Computed values

| Formula | Space group | System | Method | Remark | Transition level above valence band (-2/-3) [eV] | Transition level below conduction band (-2/-3) [eV] |
|---|---|---|---|---|---|---|
| wurtzite GaN | P63mc | Ca on Ga's site next to a vacancy of Ga, net spin 2 μB at charge -2 and 1 μB at charge -3 | DFT-r2SCAN | one charge is never the lowest (negative U); the pair isn't bound at some charges; this method missed its lab check | 1.59 | 0.77 |